Q: What does DFT-HSE06 give for Al₃CuAg₂W₂ (P4mm)?
A: The calculated band gap is 0.0 eV.

Task: estimate the rSCAN result for ZrCo₂Si₂ (I4/mmm).
Answer: density of states within about 0.4 eV of the Fermi energy 0.510 states/eV per atom

Task: estimate the r²SCAN-L result for NiPtCo₂Fe₂ (P6mm) (1:1 superlattice).
Answer: density of states within about 0.4 eV of the Fermi energy 0.828 states/eV per atom, DOS spin polarization near EF -36.86 % and largest on-site spin moment 2.516 μB

Q: What does SOGGA give for Zr4CoRh (P4/nmm) (2 + 2 superlattice)?
A: The total magnetic moment per atom is 0.1 μB per atom.

Task: estimate the SevenNet-l3i5 (machine-learned potential) result for Zn₂Au₂CaSr (P2₁/c) (2:2 superlattice).
Answer: ΔHf -0.6 eV/atom

Q: What does DFT (LDA) give for TiZrSc₄O₂ (P-3m1) (2:2 superlattice) (remark: doubtful: it includes the strain energy of another functional's geometry)?
A: The ΔHf is -1.7 eV/atom.

Task: estimate the DFT-PBEsol result for TaVIr2 (P4/mmm) (1 + 1 superlattice).
Answer: ΔHf -0.5 eV/atom

Task: estimate the DFT-PBEsol result for ordered NiZr₀.₅Ti₀.₅ (Pm) (1:1 superlattice).
Answer: density ρ 7.198 g/cc, average nearest-neighbor distance 2.560 angstrom, unit-cell parameter a 3.100 angstrom, unit-cell parameter b 3.970 angstrom, cell length c 5.040 angstrom and cell angle beta (conventional cell) 107.4 deg